Simulation summary

- ZnNiSi₂O₆ (C2/c): r2SCAN+U volume 10.8 Å³ per atom
- La₄NiS₃ (P2/c): r2SCAN G 27 GPa, modulus of elasticity 72 GPa